First-principles data

formula, functional, remark, Born effective charge averaged over Se atoms [e], Born effective charge averaged over Si atoms [e], Born effective charge averaged over Te atoms [e]
amorphous Si31Se64Te5, r2SCAN+rVV10, a learned potential made the glass, -1.08, 2.19, 0.31